Calculated properties

* CsNiPS4 [I4/mcm]: DFT-HSE06 calculated band gap 2.97 eV
* Y5AlBi2 [#62]: r2SCAN+rVV10 Fermi-level density of states 0.47 per eV per atom